Calculated properties

Within PBEsol, TaSbO5 (Pm, #6) (-3% biaxial strain in the (001) plane) is found to have a theoretical band gap of 1.80 eV.